DFT results

Calculations on Ge on Al's site next to interstitial H in wurtzite AlN in P63mc (charge -1, spin 1/2, about Cs symmetry, nucleus: N with 3 Al at 1.85 to 1.87 Å and 1 Ge at 2.10 Å, 2.1 Å from the atom with the most spin) with r²SCAN on HSE06 geometries (remark: this charge is never the stable one; in a test radical the isotropic part was over 25% off the all-electron value) yield a ¹⁴N isotropic hyperfine coupling constant of 62.4 MHz and a ¹⁴N dipolar HFCC A$_{dip}$ (A∥ = A$_{iso}$ + 2A_dip) of 6.23 MHz.